Simulation summary

With rMS-RPBEl, we obtain for Au3Zn (P-6m2, hexagonal) an electronic density of states near the Fermi level (within about 0.2 eV) of 0.307 states/eV per atom and a mean Fermi velocity ⟨vF⟩ of 9.723 10⁵ m/s.
With GGA-PBEsol, we obtain for CdZn3Se4 (R3m) (+2.4% biaxial strain in the (11-20) plane) a lowest zone-center optical phonon frequency (negative if imaginary) of 34.85 cm^-1.
Calculations on Ta2HfMoP4 (P3m1, trigonal) with HSE yield a cell volume per atom of 15.8 Å^3/atom.
Calculations on Ge11C5 (P3m1, trigonal) with HSE yield a calculated electronic band gap of 0.00 eV.
Calculations on K2HSI (P2_1/m, monoclinic) with r²SCAN yield a lowest zone-center optical phonon frequency (negative if imaginary) of 36.21 cm^-1, an average electronic part of the relative permittivity of 2.724 and a zero-frequency electronic refractive index (directional average) of 1.651.
With rev-vdW-DF2, we obtain for HfTiZnIn (P4mm) (+1.2% biaxial strain in the (001) plane) a cell volume per atom of 18.6 Å^3/atom.
Calculations on Pt3GeSi2 (C222, orthorhombic) (lattice fixed to that of Pt3PdSi2) with DFT-LDA yield a calculated electronic band gap of 0.00 eV.
With r²SCAN, we obtain for YNaO2 (C2/m, monoclinic) a formation energy per atom of -3.05 eV per atom.